Simulation summary

Q: What does HSE06 on r²SCAN geometries give for an O atom (bonded to 2 In, 1 Ga and 1 Zn; 2.75 Å from the defect) at interstitial H (charge -1; as H on metal; nearest metals In at 1.9 Å, In at 2.0 Å, In at 2.2 Å, Zn at 2.9 Å and In at 3.5 Å) in amorphous In-Ga-Zn-O (In:Ga:Zn = 5:1:6) (remark: such values missed their lab check; a learned potential made the glass; usually not the lowest form at this charge; includes a lasting rearrangement of the glass)?
A: The quadrupole coupling C_Q of ¹⁷O is 1.99 MHz.

Task: estimate the PBEsol result for wurtzite AlN with 66.7% Ga on the cation sublattice (fully relaxed, single Ga32Al16N48 SQS, single domain) (remark: not checked against measurements).
Answer: piezoelectric constant e33 0.96 C/m², piezoelectric constant e31 -0.49 C/m², piezoelectric constant e15 -0.33 C/m² and piezoelectric constant e31,f of a clamped film -0.73 C/m²

Q: What does transition-state theory on HSE06-D3(BJ)//r²SCAN+rVV10 give for the reaction OH* + BuPO3H2 → O2P(OH)Bu* + H2O (BuPO3H2 = butylphosphonic acid) on amorphous TiO2 with 4.1 OH per 100 Å² of surface (1.46 nm² supercell, gas pressure 10 Pa) (remark: r2SCAN+rVV10 missed its lab check on sticking probabilities; an upper limit; no saddle was found; one patch of a glass that a learned potential made; the path is probably at a poor site; with estimated vibrations)?
A: The log10 of the reaction probability per collision (250 °C) is 0.0.

Task: estimate the PBE0-D3(BJ)//ωB97X-D3(BJ) result for the gas-phase dissociative ionization e⁻ + CH2ClBr → CHClBr + H⁺ + 2 e⁻.
Answer: thermochemical threshold energy at 0 K 17.55 eV

Task: estimate the HSE06 ΔSCF on r²SCAN geometries result for a Ga atom (neighbours O at 1.82, 1.87 and 1.94 Å; H at 1.56 Å; nearest metal Zn at 3.02 Å; 1.56 Å from the defect) at an O vacancy holding two H (charge +2; as one H on metal and a hydroxyl; the missing O was bonded to 3 Ga; nearest metals Ga at 1.8 Å, Ga at 2.4 Å, Ga at 2.8 Å, Ga at 2.9 Å and Ga at 3.1 Å) in amorphous In-Ga-Zn oxide (In:Ga:Zn = 1:4:1) (remark: not checked against measurements; a learned potential made the glass; without the cell's charged background, about 0.2 eV higher per unit of positive charge).
Answer: core-level Ga 2p binding-energy shift (relative to its element's mean in the defect-free film) -0.01 eV

Q: What does r²SCAN give for zinc-blende gallium monophosphide (F-43m)?
A: The top of the phonon bands (216-site supercell, without LO-TO splitting) is 398 cm-1.

Task: estimate the HSE06 result for a sodium substitutional on gallium in zinc-blende gallium monoarsenide (F-43m) (remark: may be too deep).
Answer: emission width at 300 K (electron capture at charge -1) 0.27 eV

Task: estimate the transition-state theory with Eckart tunneling on PW6B95-D3(BJ)//ωB97X-D3(BJ) result for the gas-phase oxidative addition CoCp(CO) + NH3 → CoH(NH2)Cp(CO) (remark: the same calculation in ωB97M-V missed its lab check on rates; needs a change of spin, so may be far slower; may be far slower at low pressure).
Answer: log10 of the rate constant in cm³ molecule⁻¹ s⁻¹ (100 °C, singlet path, high-pressure limit) -30.2, log10 of the rate constant in cm³ molecule⁻¹ s⁻¹ (200 °C, singlet path, high-pressure limit) -26.8, log10 of the rate constant in cm³ molecule⁻¹ s⁻¹ (300 °C, singlet path, high-pressure limit) -24.6 and log10 of the rate constant in cm³ molecule⁻¹ s⁻¹ (400 °C, singlet path, high-pressure limit) -23.0